Computed values

r2SCAN run on hexagonal Ag3Ca3Sb2As (space group P-62m, #189) finished: electric field gradient (EFG) V_zz at antimony nuclei = -17.4 ×10²¹ V/m², Sb quadrupolar asymmetry parameter η_Q = 0.00, magnitude of the Sb quadrupole coupling constant = 229 MHz, highest nuclear quadrupole resonance frequency of antimony = 68.6 MHz, electric field gradient (EFG) V_zz at arsenic nuclei = 14.6 ×10²¹ V/m², As quadrupolar asymmetry parameter η_Q = 0.00
r2SCAN run on tetragonal CuPd4Ni (space group P4/mmm, #123) finished: electric field gradient (EFG) V_zz at nickel nuclei = 3.59 ×10²¹ V/m², Ni quadrupolar asymmetry parameter η_Q = 0.00, magnitude of the Ni quadrupole coupling constant = 14.1 MHz, highest nuclear quadrupole resonance frequency of nickel = 7.03 MHz, electric field gradient (EFG) V_zz at copper nuclei = -0.98 ×10²¹ V/m², Cu quadrupolar asymmetry parameter η_Q = 0.00
r2SCAN run on tetragonal ZnNi3Ti2 (space group P4/mmm, #123) finished: Bader volume averaged over Ti sites = 9.7 Å³, Bader volume averaged over Ni sites = 15.0 Å³, Bader volume averaged over Zn sites = 12.3 Å³
r2SCAN run on ScRhGa (space group P-62m) finished: CIELAB lightness L* = 74, color coordinate a* = -4, yellowness (b*) = -6, metric chroma C*_ab = 8
r²SCAN+rVV10 run on C8H9IO2 (space group Cmc21) finished: m*_DOS (electrons) = 3.9 m0, N_c at room temperature = 1.9e+20 cm⁻³, energy offset of the second conduction band from the first = 0.00 eV, hole effective mass = 3.0 m0, hole DOS effective mass = 3.1 m0, effective DOS N_v (T = 300 K) = 1.4e+20 cm⁻³
r²SCAN+rVV10 run on rhombohedral Zr3HfS8 (space group R-3m, #166) finished: spin-orbit-corrected cohesive energy E_coh = 5.82 eV atom⁻¹
r2SCAN run on tetragonal CoFe4V (space group P4/mmm, #123) finished: ε_2 at 0.5 eV excluding the intraband (Drude) term = 70, ε_2 at 0.75 eV excluding the intraband (Drude) term = 60, ε_2 at 1 eV excluding the intraband (Drude) term = 39, ε_2 at 1.25 eV excluding the intraband (Drude) term = 28, ε_2 at 1.5 eV excluding the intraband (Drude) term = 24, ε_2 at 2 eV excluding the intraband (Drude) term = 23
r²SCAN+rVV10 run on C16H14N4O (space group P21) finished: mean atomic volume = 9.5 Å3/atom
r2SCAN run on orthorhombic TaZr3N2 (space group Cmcm, #63) finished: reflectivity (450 nm) = 48 %, reflectivity (550 nm) = 47 %, reflectivity (633 nm) = 44 %, reflectivity (650 nm) = 44 %
r²SCAN+rVV10 run on cubic TaCs2I6 (space group Fm-3m, #225) finished: mean atomic volume = 42.0 Å3/atom
r2SCAN run on tetragonal GaAu2Pd6 (space group P4_2/mnm, #136) finished: real part ε_1 of the complex permittivity for 633 nm light = -7.8, imaginary permittivity ε″ at 633 nm = 18
r2SCAN run on tetragonal PdCa2H6 (space group I4/mmm, #139) finished: ε_2 at 0.5 eV excluding the intraband (Drude) term = 3.6, ε_2 at 0.75 eV excluding the intraband (Drude) term = 3.4, ε_2 at 1 eV excluding the intraband (Drude) term = 4.6, ε_2 at 1.25 eV excluding the intraband (Drude) term = 4.4, ε_2 at 1.5 eV excluding the intraband (Drude) term = 1.9, ε_2 at 2 eV excluding the intraband (Drude) term = 0.57
r2SCAN run on Ni9IrGa2 (space group P4/mmm) finished: net magnetization = 0.42 μB per atom
r²SCAN+U run on monoclinic PuSrRb2O4 (space group P2/m, #10) finished: distance between the nearest plutonium and oxygen atoms = 2.18 Å, distance between the nearest strontium and oxygen atoms = 2.52 Å, distance between the nearest rubidium and oxygen atoms = 2.86 Å
r2SCAN run on Ca2NiRhGa (space group Imm2) finished: ρλ figure of merit along the worst transport axis = 19.8 ×10⁻¹⁶ Ω m²
r2SCAN run on FeCo7 (space group Cmmm) (remark: metallic, and in good metals electrons carry most of the heat) finished: bulk modulus divided by modulus of rigidity = 2.27, v_l = 6.09 km/s, transverse sound velocity = 3.21 km/s, mean acoustic wave velocity = 3.59 km/s, Debye characteristic temperature = 481 K, minimum lattice thermal conductivity = 1.4 W m⁻¹ K⁻¹